When GaAl4P5 [I-4m2] ((001) plane strained biaxially by +1%) is calculated with DFT (PBE), the lowest zone-center optical phonon frequency (negative if imaginary) is 90.74 cm-1, the average ε_∞ is 8.651 and the directionally averaged long-wavelength refractive index is 2.941.

We ran DFT (PBEsol) on Bi2O2Se [I4/mmm] (+3.6% biaxial strain in the (110) plane, other dimensions held) and found that its lowest zone-center optical phonon frequency (negative if imaginary) is -45.26 cm-1.

We ran SevenNet-l3i5 (machine-learned potential) on CdZnSc4O8 [F-43m] and found that its lowest zone-center optical phonon frequency (negative if imaginary) is 116.6 cm-1.

When RuIr3O8 [R-3] is calculated with DFT (PBE), the lowest zone-center optical phonon frequency (negative if imaginary) is 182.9 cm-1.

When PbCdI4 [P3m1] (+3.6% (0001) biaxial strain, out-of-plane dimension fixed) is calculated with DFT-LDA, the lowest zone-center optical phonon frequency (negative if imaginary) is 12.50 cm-1.

We ran MACE-MPA-0 (machine-learned potential) on TaSiC2 [Pm] and found that its lowest zone-center optical phonon frequency (negative if imaginary) is 47.80 cm-1.

When MoSn2 [P6222] ((0001) plane strained biaxially by -0.8%) is calculated with SevenNet-l3i5 (machine-learned potential) (remark: doubtful: it relaxed to a cell whose proportions differ from the given one's by over 8%), the lowest zone-center optical phonon frequency (negative if imaginary) is -84.87 cm-1.

We ran PET-OMat-S (machine-learned potential) on AgO [P42/mmc] ((001) plane strained biaxially by -0.75%) and found that its lowest zone-center optical phonon frequency (negative if imaginary) is 106.8 cm-1.

Experiment gives unstrained LiCl (phase not stated) an electronic permittivity of 2.78 (4 K). When LiCl [P63mc] (-0.8% biaxial strain in the (0001) plane) is calculated with DFT (PBEsol), the lowest zone-center optical phonon frequency (negative if imaginary) is 70.90 cm-1 and the average ε_∞ is 2.547.

When Sn8Ge7C [F-43m] is calculated with GFN1-xTB (tight binding), the lowest zone-center optical phonon frequency (negative if imaginary) is -26.49 cm-1.

We ran DFT (r2SCAN) on a sheet of CrOBr and found that its lowest zone-center optical phonon frequency (negative if imaginary) is 57.18 cm-1.

When a sheet of WS2 is calculated with PET-OMat-S+D3(BJ) (machine-learned potential), the lowest zone-center optical phonon frequency (negative if imaginary) is 289.7 cm-1.

We ran SevenNet-l3i5+D3(BJ) (machine-learned potential) on rock-salt ZnO (under uniaxial strain of -1% in the [110] direction) and found that its lowest zone-center optical phonon frequency (negative if imaginary) is 202.3 cm-1.

We ran SevenNet-l3i5 (machine-learned potential) on MgHg3ZnTe5 [Cm] and found that its lowest zone-center optical phonon frequency (negative if imaginary) is 21.68 cm-1.

We ran PET-OMAD-S (machine-learned potential) on ZnZrSb2 [R3m] and found that its lowest zone-center optical phonon frequency (negative if imaginary) is 21.28 cm-1.

When FePtNi2 [C2/m] is calculated with EAM (force field), the lowest zone-center optical phonon frequency (negative if imaginary) is 104.6 cm-1.

When Pt4GeSi3 [Pm] is calculated with MACE-MPA-0 (machine-learned potential), the lowest zone-center optical phonon frequency (negative if imaginary) is 21.62 cm-1.

When Hf3TiC4 [P4/mmm] is calculated with DFT (PBEsol), the lowest zone-center optical phonon frequency (negative if imaginary) is 111.6 cm-1.

When SnGe [P63mc] (under uniaxial strain of -2.4% in the [0001] direction) is calculated with DFT-LDA, the lowest zone-center optical phonon frequency (negative if imaginary) is 36.75 cm-1.

We ran PET-OMat-S (machine-learned potential) on Cu6InBi [Pmm2] and found that its lowest zone-center optical phonon frequency (negative if imaginary) is 66.60 cm-1.

We ran DFT (PBE) on tetragonal perovskite PbTiO3 (+1.6% (001) biaxial strain, out-of-plane dimension fixed) (remark: doubtful: it relaxed to a cell whose proportions differ from the given one's by over 8%) and found that its lowest zone-center optical phonon frequency (negative if imaginary) is 93.29 cm-1.

We ran DFT (PBE) on ZrTaN2 [P-6m2] (under uniaxial strain of -2.25% in the [11-20] direction) and found that its lowest zone-center optical phonon frequency (negative if imaginary) is 133.3 cm-1.

We ran r²SCAN+D3(BJ) on Cd2TiSiO6 [Fm-3m] and found that its lowest zone-center optical phonon frequency (negative if imaginary) is -278.6 cm-1.

When GeTiO4 [Cmmm] is calculated with MACE-MPA-0 (machine-learned potential), the lowest zone-center optical phonon frequency (negative if imaginary) is 107.6 cm-1.

We ran DFT (PBEsol) on Lu2GaAlO6 [R3] and found that its lowest zone-center optical phonon frequency (negative if imaginary) is 133.9 cm-1, its average ε_∞ is 4.073, its directionally averaged long-wavelength refractive index is 2.018 and its linear birefringence (e-ray index minus o-ray index) is -0.065.

When AlGaNP [Pm] is calculated with PET-OMat-S (machine-learned potential), the lowest zone-center optical phonon frequency (negative if imaginary) is 56.74 cm-1.

When MgZnTe2 [P3m1] is calculated with DFT (PBE), the lowest zone-center optical phonon frequency (negative if imaginary) is 34.86 cm-1.

When ZnGeN2 [R3m] ((0001) plane strained biaxially by +1.6%) is calculated with DFT-LDA, the lowest zone-center optical phonon frequency (negative if imaginary) is 123.3 cm-1.

When SnZrGe2 [P-4m2] is calculated with RPBE, the lowest zone-center optical phonon frequency (negative if imaginary) is 36.30 cm-1.

We ran DFT (PBE) on gamma-TiH [P42/mmc] and found that its lowest zone-center optical phonon frequency (negative if imaginary) is 192.6 cm-1.

When Al2AsBi [P3m1] is calculated with PET-OMat-S (machine-learned potential), the lowest zone-center optical phonon frequency (negative if imaginary) is 45.54 cm-1.

When hcp Sc [P63/mmc] is calculated with DFT (PBE), the lowest zone-center optical phonon frequency (negative if imaginary) is 132.0 cm-1.